Computed values

KCuNiF6 in P42/mmc was studied in r2SCAN+U, where its atomic volume equals 12.9 Å³ per atom.

calcium hexafluorosilicate in Cmc21, #36 was studied in r²SCAN, where its crystal density equals 3.18 g/cm³, its energy relative to competing phases equals 36 meV per atom and its cohesive energy equals 5.24 eV per atom. Experimentally, CaSiF6 (phase not stated) has a density of 2.66 g/cm³ (291 K).